Bi$_3$SbTe$_6$ (space group Pm) (-1.2% uniaxial strain parallel to [100]) was studied in GFN1-xTB (tight binding), where its strain energy per atom equals 0.568 meV per atom and its uniaxial stress (tension positive) equals -0.489 GPa.

Within r2SCAN meta-GGA, Sn$_2$Ge$_3$Si$_3$ (space group Pm) ((001) biaxial strain, ε = -2.4%) is found to have a mean atomic volume of 24 Å^3/atom.

ZrHf$_4$N$_5$ (space group R-3m) (-0.5% uniaxial strain parallel to [11-20]) was studied in MACE-MPA-0 (machine-learned potential), where its mean atomic volume equals 12 Å^3/atom.

Within DFT (PBEsol), Ti$_2$ZrHfSi$_4$ (space group Pm) ((010) biaxial strain, ε = +0.75%) is found to have a mean atomic volume of 16 Å^3/atom.

Within revTPSS, rock-salt indium nitride (space group Fm-3m) is found to have a density of states within about 0.2 eV of the Fermi energy of 0.050 states/eV per atom.

Within DFT (PBEsol), Ni$_6$FePt (space group Fm-3m) is found to have a cell parameter a of 7.100 Å, a density ρ of 11.19 g/cm^3, an average nearest-neighbor distance ⟨d$_{NN}$⟩ of 2.510 Å, a minimum first-shell distance around Ni of 2.510 Å and a distance from Ni to its farthest first-shell neighbor of 2.510 Å.

Within DFT (PBE), NbTi$_2$N$_3$ (space group P-3m1) ((0001) biaxial strain, ε = -1.2%) is found to have a mean atomic volume of 10 Å^3/atom.

Within PET-MAD-S 1.6 (machine-learned potential), Zn6AlBi (space group R-3m) is found to have a mean atomic volume of 18 Å^3/atom.

Within DFT (PBEsol), FeInO3 (space group R32) (remark: not the ground state) is found to have a highest spin moment of any atom of 3.782 Bohr magnetons.

Within DFT (PBEsol), ZrHfGeO$_6$ (space group P3m1) is found to have a calculated direct band gap of 2.170 eV.

Within DFT (PBE), Ir$_5$FeMg$_2$C$_2$ (space group P4/mbm) is found to have a formation energy per atom of 0.1 eV atom⁻¹.

Within optB88-vdW, Al$_2$Co$_6$NbHfTa$_2$ (space group P3m1) is found to have a formation energy per atom of -0.4 eV atom⁻¹.

AlTaTiC (space group P6$_3$mc) was studied in r2SCAN meta-GGA, where its density of states within about 0.2 eV of the Fermi energy equals 0.336 states/eV per atom.

TiSi$_3$O$_8$ (space group C2/m) ((010) biaxial strain, ε = +0.75%) was studied in DFT (PBE), where its m$_h$* (harmonic average over directions) equals 1.582 mₑ, its strain energy per atom equals 1.161 meV per atom and its mean biaxial stress (tension positive) equals 2.952 GPa.

Within DFT (PBEsol), Pb$_2$SSe (space group P-4m2) is found to have a density ρ of 5.905 g/cm^3, an average nearest-neighbor distance ⟨d$_{NN}$⟩ of 2.859 Å, a cell parameter a of 4.722 Å, a lattice parameter c of 6.627 Å and a mean Pb-site bond distance (CN = 4) of 2.885 Å.

4H-silicon carbide (relaxed from P63mc polymorph 1) was studied in PET-OMat-S (machine-learned potential), where its ΔE (vs. P3m1 phase) equals -539.2 meV per atom.